| crystal | symmetry | functional | remark | formation energy per atom [eV/atom] |
|---|---|---|---|---|
| InGa2AlP4 | Pm | vdW-DF2 | - | -0.46 |
| Pt₄Ag₆LiAu | I4/mmm | AM05 | doubtful: it includes the strain energy of another functional's geometry | -0.05 |
| AgSnSb | F-43m | RPA@r2SCAN | - | 0.13 |
| NaNbF6 | Fm-3m | N12 | - | -3.21 |
| Zn4Hg2Se4TeS | Cm | r2SCAN meta-GGA | - | -0.57 |
| AgZn₂AlO₄ | I4̄2m | r2SCAN+D4 | - | -1.85 |
| IrRhCdPb | F4̄3m | HSE06 hybrid DFT | - | 0.00 |
| MgRhAl | P6̄2m | HSE06 hybrid DFT | doubtful: it includes the strain energy of another functional's geometry | -0.72 |
| Ba₁₀LaEu | I4/mmm | DFT (PBEsol) | - | 0.06 |
| Ti2Nb5 | R-3m | RPA@r2SCAN | - | 0.02 |
| LiIrS₂ | R3̄m | SCAN | doubtful: it includes the strain energy of another functional's geometry | -0.86 |
| VGa | Cmmm | DFT (PBEsol) | doubtful: it relaxed to a cell whose proportions differ from the given one's by over 8% | -0.23 |
| cubic Na3PSe4 | I-43m | HSE06 hybrid DFT | - | -0.86 |
| Ca₂IrNi | R3m | rVV10 | - | -0.27 |
| Fr₂K₃Cl₅ | C2/m | PET-MAD-S 1.6 (machine-learned potential) | - | -2.18 |
| MgAg2SiTe4 | I-4 | DFT-LDA | - | -0.22 |
| Hf₂CSn | R3̄m | DFT (PBEsol) | - | -0.79 |
| Be₂Si₂P₃Bi | C2 | N12 | - | -0.10 |
| RhCoP | P4/nmm | SOGGA | - | -0.77 |
| Zr₂Ti₂CoIrSi₄ | C222 | r2SCAN meta-GGA | - | -0.73 |
| MgGa2Te2Se2 | C2 | rev-vdW-DF2 | doubtful: it includes the strain energy of another functional's geometry | -0.61 |
| HfVPt₂ | Imma | AM05 | - | -0.59 |
| VMoN | Imma | WC | - | -0.87 |
| Na3Ta2BiO9 | P-3m1 | SCAN+rVV10 | - | -2.31 |